Simulation summary

r2SCAN on HSE06 geometries gives the C_O–Si_Hf pair in ordered Hf₀.₅Zr₀.₅O₂ in Pc (polar orthorhombic phase, Hf and Zr in alternate (001) planes, charge +1, spin 1/2, on the O site with 2 Hf and 1 Zr at a mean 2.11 Å, about C1 symmetry, nucleus: O with 1 Si at 1.66 Å and 2 Zr at 2.10 to 2.20 Å, 2.76 Å from the atom with the most spin) an e²qQ/h for ¹⁷O of -2.18 MHz and an atomic spin population (Voronoi partitioning) of 0.029 electrons.

r2SCAN+rVV10 predicts that the reaction Al-O-H* + SiH(NMe2)3 → Al-O-SiH(NMe2)2* + HNMe2 (next cycle's ligand exchange; following O-H* + AlMe3 → O-AlMe2* + CH4 and then O-AlMe2* + H2O → O-AlMe(OH)* + CH4 and then O-AlMe(OH)* + H2O → O-Al(OH)2* + CH4; the grafted Al is bonded to one O and one OH of the surface) on hydroxylated α-cristobalite SiO₂(101) (single silanols, 4.9 OH/nm²) (A_cell = 1.63 nm²) (remark: the saddle covers only part of the step; the starting surface has a lower form) has a change in outward dipole moment per cell from the initial surface to the transition state of 0.20 e Å.

harmonic transition-state theory on r2SCAN+rVV10//rev-vdW-DF2 gives the reaction H2* → 2 H* on Si-terminated IrSi(011) (axes b < a < c) precovered with 15.3 Si per nm² (slab cell with a surface area of 1.57 nm²) (remark: the same calculation in rev-vdW-DF2 missed its lab check on clean surfaces' barriers; the layer is metastable) a log10 of the probability of reaction per surface impingement from the gas at 300 °C of -6.3.

rev-vdW-DF2 gives the band of the antisymmetric Si-N stretch of NH2 bonded to two Si (one mode per cell) at the reacting site after the step N-H* + MoF6 → N-MoF5* + HF on β-Si₃N₄(0001) with 6.0 NH₂/nm² and 6.0 NH/nm² (1.5 nm² per periodic cell) (remark: not checked against measurements; other bonds also changed, which the equation doesn't show; the product may have lower forms; less sure, as it couples to atoms that were held) an IR intensity per cell from the dynamic dipole normal to the surface of 2.5 km/mol.

r2SCAN gives Si substituting for Sc at the coincidence interface of Al3Sc(111) with Si-terminated 3C-SiC(111) (substitutional solute on the Sc sublattice at 3.2 Å from the interfacial plane, 1.16 nm² per solute, 4:13 supercell matching, rotation 13.9°, in-plane strain in SiC of 4.1% and 4.1%) (remark: not checked against measurements; an idealized interface, with no sites tried inside the SiC) a solute segregation energy, referenced to a substitutional site in bulk Al₃Sc (negative values favour segregation) of -0.32 eV.

r2SCAN+rVV10//rev-vdW-DF2 predicts that the dissociation of adsorbed Si₂H₆ to adsorbed SiH₃SiH₂ and H on Mo(110) with 2.3 preadsorbed acetylacetonate ligands per nm² (1.75 nm² cell, acac: acetylacetonate) (remark: the same calculation in rev-vdW-DF2 missed its lab check on clean surfaces' barriers; it may split as it lands; the layer has a lower arrangement that the search missed; further bonds break past the saddle; the top lies below the separated reactants or products) has an E_a from the adsorbed reactant of -0.02 eV.

scalar-relativistic r2SCAN predicts that a free pair of neutral lutetium atoms (lowest unrestricted SCF solution located) has a N_α − N_β at R = 0.4 Å of 2, a N_α − N_β at R = 0.45 Å of 2, a N_α − N_β at R = 0.5 Å of 2, a N_α − N_β at R = 0.6 Å of 0.00, a N_α − N_β at R = 0.7 Å of 2 and a N_α − N_β at R = 0.8 Å of 2.

r2SCAN with a full core hole gives an O atom (of a hydroxyl; neighbours In at 2.16 Å (which has 6 O), In at 2.25 Å (6 O), Zn at 2.26 Å (5 O), Zn at 2.45 Å (5 O); H at 0.969 Å; 0.97 Å from the defect) at interstitial H (charge +1; as a hydroxyl; nearest metals In at 2.5 Å, Zn at 2.5 Å, Zn at 2.7 Å, Zn at 2.7 Å and In at 2.7 Å) in a-InGaZnO₄ (cooling rate 270 K/ps) (spectral broadening 1 eV, measured ZnO peak used as the energy calibration standard) (remark: such values missed their lab check; a learned potential made the glass) a X-ray absorption onset E_onset at the O K edge (0.25 Mb criterion) of 533.28 eV, an absorption-weighted mean photon energy ⟨E⟩ at the O K edge from 528 to 548 eV of 539.49 eV, an O K-edge XANES peak energy (peak 1 of 2) of 535.1 eV and an O K-edge NEXAFS peak energy (2nd peak out of 2) of 541.2 eV.

r2SCAN molecular dynamics predicts that the recoil ejection of O from the surface of initially bare cubic TaN(100), then modified (N replaced by O: 1.3 per nm²) (single trajectory, topmost O bonded to 1 surface Ta atom and given 9.049 eV of kinetic energy along the outward normal, 0.77 nm² supercell, T = 0 K) has a normal kinetic energy of the O atom at 5.51 fs of 5.96 eV, a normal kinetic energy of the O atom at 12.94 fs of 2.89 eV, a normal kinetic energy of the O atom at 23.48 fs of 1.51 eV, a normal kinetic energy of the O atom at 35.14 fs of 0.94 eV and a normal kinetic energy of the O atom at 51.83 fs of 0.62 eV.

r2SCAN on r2SCAN+rVV10 geometries gives 2H-MoS2 (P63/mmc) with Cl on 1% of the S sites (3.7×10²⁰ cm⁻³) (bulk layered crystal, periodic array of neutral dopants, at the undoped r2SCAN+rVV10 lattice, site symmetry m, no spin-orbit coupling) (remark: not checked against measurements; another form is close in energy, and other methods may prefer it) a VBM shift upon doping, with host-core alignment of -0.008 eV, a spectral weight retained by the valence band edge of 99 %, a chlorine character of the valence band edge of 0.1 %, a minority-minus-majority spin splitting of the valence band maximum (VBM) of 0.010 eV, a ΔE_CBM (doped minus undoped, host cores aligned) of -0.016 eV and an unfolded spectral weight of the conduction band minimum of 85 %.

rev-vdW-DF2 predicts that the band of the wag of CH2 bonded to C and N (mixed with the umbrella of CH3 bonded to C; 3 modes per cell) at the reacting site after the step N-H* + Hf(NEtMe)4 → N-Hf(NEtMe)3* + HNEtMe on fully passivated Si(100)-2×1 with one NH₂ on each dimer atom along one side of the row and one H on each along the other (1.2 nm² per periodic cell) (remark: not checked against measurements; the product may have lower forms) has an IR intensity per cell from the dynamic dipole normal to the surface of 1.1 km/mol.

ωB97X-D3(BJ) gives the saddle point for gas-phase formation of Rh(GeH₂Cl)Cl₂ from RhCl₃ and GeH₂ by insertion (step 2 of 2 along the singlet reaction coordinate) an imag. freq. (abs. value) of 44 1/cm and a Σq_Hirshfeld (atoms of reactant 1) of -0.23 e.

r2SCAN predicts that a Be_Pt center in cubic Al2 Pt1 in Fm3̄m has a Be magnetic moment of 0 μB, a V_rel of -6.6 Å3 and a closest Be-Al contact of 2.48 angstrom.

r2SCAN+rVV10//rev-vdW-DF2 gives the reaction SiHCl3* → SiHCl2* + Cl* on Ni/Si-terminated NiSi(111) precovered with 1.9 dmap per nm² (1.54 nm² cell, dmap: 1-dimethylamino-2-propoxide) (remark: the same calculation in rev-vdW-DF2 missed its lab check on clean surfaces' barriers; the layer has a lower arrangement that the search missed; the saddle is mainly another motion than the bond's breaking) an E_a from the adsorbed reactant of 0.47 eV and a reverse activation barrier from the separately adsorbed products of 2.22 eV.

r2SCAN+rVV10//rev-vdW-DF2 gives the reaction CH2CNH* → CH2CN* + H* on Al/Ru-terminated RuAl(110) (remark: not checked against measurements; the slab's lower magnetic state isn't used) a ΔE_r (each adsorbed species calculated separately) of -0.20 eV.

r2SCAN predicts that the Re_W–Hᵢ pair in 2H-WSe₂ (2H polytype, at the measured lattice, charge +1, C2v symmetry, local vibrational mode: the 3rd highest of 3) has a kinetic energy distribution (KED) fraction for the H atom in the defect of 0.99 and an inclination to the c axis of the motion of the hydrogen atom in the defect of 0 °.

r2SCAN predicts that an O atom (bonded to 4 In at 2.13 to 2.38 Å) in amorphous multicomponent oxide with In, Ga and Zn cations in a mole ratio of 5:1:6 (sample 6, generated by quenching, no defect introduced) (remark: such values missed their lab check; a learned potential made the glass) has a NQCC C_Q for ¹⁷O of -2.36 MHz and a quadrupolar asymmetry of 0.17.

r2SCAN+rVV10 gives a ferroelectric o-phase (Pca21) HfO₂ (111) layer between two grounded Ru (0001) contacts (6 cation planes thick, hcp Ru strained to fit the film, abrupt single-domain model, polarization counted from cubic fluorite, with 1/2 F added for each outermost cation at its top interface, polarized away from the top interface) (remark: not checked against measurements) an out-of-plane electric field E_film (negative if opposed to the polarization P) of -1.5 MV/cm.

r2SCAN ΔSCF gives an In atom (with a share of the trapped electrons; neighbours O at 2.13, 2.23, 2.24, 2.31 and 2.60 Å; nearest metal Ga at 2.76 Å; 2.87 Å from the defect) at an O vacancy holding one H (charge -1; as H on metal; the missing O was bonded to 2 In, 1 Ga and 1 Zn; nearest metals In at 2.1 Å, Zn at 2.1 Å, Ga at 2.3 Å, In at 2.9 Å and Ga at 3.4 Å) in amorphous multicomponent oxide with In, Ga and Zn cations in a mole ratio of 2:3:1 (remark: not checked against measurements; a learned potential made the glass; it may ionize in a larger cell; metals trap two of the electrons, and in HSE06 such forms are almost never as stable as charge +1; without the cell's charged background, about 0.2 eV higher per unit of positive charge) a ΔBE(In 3d) relative to the In mean in the defect-free film of -0.44 eV.

RPBE//rev-vdW-DF2 predicts that the reaction CuI* → Cu* + I* on Al-terminated θ-CuAl₂(001) precovered with 3.4 CH₃CH(CH₂)CH₃ per nm² (slab cell with a surface area of 1.46 nm²) (remark: the surface itself rearranges; DFT didn't follow the whole path) has an E_a from the adsorbed reactant of 0.30 eV, a reverse activation barrier from the separately adsorbed products of 0.69 eV, an apparent activation energy relative to the gas-phase reactant of -1.81 eV and a TS energy shift, covered minus clean surface, gas-referenced of 0.32 eV.

DD-RSH-CAM gives Re on Ge's site in Ge4Se3S in P-1 (an ordered alloy, on the 2i site with 1 S + 2 Se neighbours at a mean 2.53 Å) an upper limit of the stable charge-state range of 1 e and a minimum stable charge state of -1 e.

PBEsol on rescaled r2SCAN geometries predicts that a free-standing 0.83 nm diameter [2-1-10] nanowire of TaSi2 in P6222 (18 atoms per repeat, as Ta6Si12) (remark: this method missed its lab check on elements' work functions; partly reconstructed from the ideal cut) has a Φ of 4.63 eV.

HSE06 gives the Mg_Hf–v_O pair in orthorhombic Hf1 O2 in Pca2₁ (charge -1, spin 1/2, on the O site with 3 Hf at a mean 2.10 Å, about C1 symmetry, nucleus: O with 4 Hf at 2.06 to 2.25 Å, 5.46 Å from the atom with the most spin) (remark: the electron may be partly the host's own) an a_iso(¹⁷O) of -11.9 MHz, an anisotropic ¹⁷O hyperfine coupling constant b (A∥ = a + 2b) of -1.61 MHz, an e²qQ/h for ¹⁷O of -1.17 MHz, a η_EFG of 0.50, an atomic spin population (Voronoi partitioning) of 0.011 electrons and a s-projected spin magnetization within the atom's PAW sphere of 0.001 electrons.

G0W0@ωB97X-D3(BJ)//ωB97X-D3(BJ) gives gaseous Hf(OMe)4(PMe3) (name: tetramethoxo(trimethylphosphine)hafnium) (remark: not checked against measurements) a negative of the energy of occupied level 7 relative to vacuum, counted from the highest, degenerate levels grouped of 13.9 eV, a negative of the energy of occupied level 8 relative to vacuum, counted from the highest, degenerate levels grouped of 14.3 eV, a negative of the energy of occupied level 9 relative to vacuum, counted from the highest, degenerate levels grouped of 14.3 eV, a negative of the energy of occupied level 10 relative to vacuum, counted from the highest, degenerate levels grouped of 14.7 eV, a negative of the energy of occupied level 11 relative to vacuum, counted from the highest, degenerate levels grouped of 14.8 eV and a negative of the energy of occupied level 12 relative to vacuum, counted from the highest, degenerate levels grouped of 14.9 eV.